Simulation summary

Q: What does DD-PBE0 on HSE06 geometries give for a substitutional O atom complexed with a substitutional Mg atom in diamond (C) (defect charge +2, total spin 1, approximate point group C3v) (remark: such values missed their lab check; not corrected for spin contamination)?
A: The spin-spin contribution to the zero-field splitting D is 2164 MHz and the magnitude of the spin-spin contribution to the fine-structure parameter E is 0.00 MHz.